bond scission of adsorbed CCHC(C)O that gives CCHCC* and O* on ruthenium (10-11)
functional: r2SCAN+rVV10//rev-vdW-DF2
remark: not checked against measurements
reaction energy (each species adsorbed separately): -0.61 eV

cyclo-C(C)CCHCHCH adsorbed on Ir(211)
functional: rev-vdW-DF2
remark: this method missed its lab check
formation energy (against CH4(g) and H2(g)): 5.69 eV

isolated neutral Ne–S atom pair, lowest-lying state found, central collision (b = 0), energy in the centre-of-mass frame
functional: scalar-relativistic MP2
remark: not checked against measurements
distance of closest approach (at 1000 eV): 0.3581 Å
distance of closest approach (at 3000 eV): 0.2201 Å

AlCl3 on TiN(111) with the next N layer replaced by a full layer of F, adsorbed without dissociation, 1.08/nm²
functional: r2SCAN+rVV10
remark: an idealized termination; at best metastable, as a reacted form is lower in r2SCAN+rVV10
net Bader charge on the adsorbate: 0.05 e
work function change on adsorption: 1.27 eV

β-gallium oxide [C2/m, no. 12], hydrogen interstitial adjacent to a missing oxygen atom, +1 charge state, 3-fold coordinated O site, Cs symmetry
functional: HSE06 at r2SCAN's lattice
remark: the H fills the vacancy
bond length H-Ga (at the defect): 1.630 Å

metal stack of fcc Cu(111), 4 atomic planes of hexagonal close-packed Ru(0001), and fcc Cu(111), bottom-to-top order, 13:12:13 commensurate interface supercell (surface cells per layer), max. strain 1.8%, layer-to-layer twist of close-packed rows 16°, then 16°, top and bottom electrodes aligned
functional: GGA-PBEsol
remark: the same calculation in r2SCAN missed its lab check; an idealized interface
work of adhesion (between the Ru and the upper Cu): 3.53 J/m²

Si(001)-2×1 with all other surface sites capped by H, band of the antisymmetric deformation of SnH3 bonded to Ge (2 modes per cell) at the reacting site after the step SnH4(g) → SnH3* + H* (at the two atoms of one dimer (bare Ge and bare Ge)), simulation cell of 2.4 nm²
functional: GGA-PBEsol
remark: not checked against measurements; the product may have lower forms
infrared intensity (per cell, field normal to the surface): 6.4 km/mol

an isolated pair of neutral Si and Ni atoms, lowest electronic state found, head-on collision, by centre-of-mass energy
functional: scalar-relativistic ωB97M-V
remark: not checked against measurements
distance of closest approach (at 1000 eV): 0.4572 Å
distance of closest approach (at 3000 eV): 0.3039 Å